Computed values

[r²SCAN] trigonal BaPbWO₆ [P312]: computed smallest direct gap = 1.804 eV
[HISS] In2GaAl2As5 [R3m], on the lattice of In2GaAl2P5: computed smallest direct gap = 1.952 eV
[revPBE0] orthorhombic AlNbO₄ [Pnc2], uniaxially strained by +2.4% along [100]: computed smallest direct gap = 5.683 eV, energy relative to the unstrained cell = 5.963 meV/atom, uniaxial stress, positive in tension = 7.876 GPa
[DD-r²SCANH] Li4Sr3SnGeN6 [Cm]: computed smallest direct gap = 3.685 eV